Computed values

formula; symmetry; case; theory; refractive index at 589 nm on HSE06's bands; birefringence at 589 nm on HSE06's bands
monoclinic LiCuO2; C2/m, no. 12; wavelength: 589; DFT-HSE06; 2.55; 1.296